Simulation summary

Q: What does DFT-r2SCAN give for CoGe$_{4}$ (#68) (remark: doubtful)?
A: The formation energy per atom is 0.1 eV/atom.

Task: estimate the rVV10 result for GaIr$_{3}$ (#65).
Answer: formation energy per atom -0.1 eV/atom

Q: What does PET-OMat-S (machine-learned potential) give for MoWAl (Cmcm)?
A: The formation energy per atom is 0.0 eV/atom.

Task: estimate the GAM result for Rh$_{2}$Ti (#65).
Answer: formation energy per atom -0.6 eV/atom

Task: estimate the DFT-PBEsol result for PdTi$_{6}$Sb (#200).
Answer: formation energy per atom -0.4 eV/atom

Task: estimate the r2SCAN+SOC result for Ta$_{2}$ZrHfSi$_{2}$ (#42).
Answer: formation energy per atom -0.7 eV/atom

Task: estimate the SCAN+rVV10 result for VWS2Se2 (Cm) (remark: doubtful: it includes the strain energy of another functional's geometry).
Answer: formation energy per atom -0.8 eV/atom

Task: estimate the SevenNet-0 (machine-learned potential) result for Sc$_{4}$P$_{3}$Se (#139).
Answer: formation energy per atom -1.6 eV/atom

Q: What does DFT-HSE06 give for Sn$_{2}$Cu$_{3}$ (#12) (remark: doubtful: it includes the strain energy of another functional's geometry)?
A: The formation energy per atom is 0.1 eV/atom.

Task: estimate the DFT-r2SCAN result for Zn$_{2}$NiSc$_{3}$ (#123).
Answer: formation energy per atom -0.4 eV/atom

Q: What does BEEF-vdW give for Ti$_{2}$LaKO$_{6}$ (#44)?
A: The formation energy per atom is -3.1 eV/atom.

Task: estimate the DFT-PBEsol result for Ca$_{2}$Li$_{2}$BrCl$_{5}$ (#1).
Answer: formation energy per atom -2.2 eV/atom